Calculated properties

PBEsol run on NiPtGeSi [No. 11] finished: unit-cell parameter a = 5.417 Å, b lattice parameter = 3.522 Å, c-axis lattice parameter = 5.898 Å, crystallographic density D_x = 10.46 g cm⁻³, average nearest-neighbor distance = 2.340 Å, lattice angle β of the conventional cell = 90.20 degrees